According to MACE-MPA-0 (machine-learned potential), MgZn4SSe4 (R3m) (+1.5% biaxial strain in the (10-10) plane, other dimensions held) has a ΔE vs. the undeformed cell of 4.238 meV/atom and a ⟨σ∥⟩ (tension positive) of 1.843 GPa.